Computed values

Within r²SCAN+D4, Ca4AsPF2 (Pmm2) is found to have a mean electron effective mass of 0.33 m_e. Ag3Au3TaNbS8 (No. 21) was studied in BLYP, where its mean electron effective mass equals 0.36 m_e. Within mTASK, SrMg4O5 (No. 12) is found to have a mean electron effective mass of 0.45 m_e. Within r2SCAN, GaAl2AsP2 (Cm) (remark: doubtful) is found to have a mean electron effective mass of 0.33 m_e. Within PBEsol, CsKAgSb (No. 40) is found to have a mean electron effective mass of 0.63 m_e. K4HCl2Br (No. 10) was studied in vdW-DF-cx (remark: doubtful), where its mean electron effective mass equals 0.93 m_e. SrCaCdI6 (No. 149) was studied in r²SCAN+D3(BJ) (remark: doubtful), where its mean electron effective mass equals 0.47 m_e. ScGaY2N4 (No. 65) was studied in PBEsol, where its mean electron effective mass equals 0.22 m_e.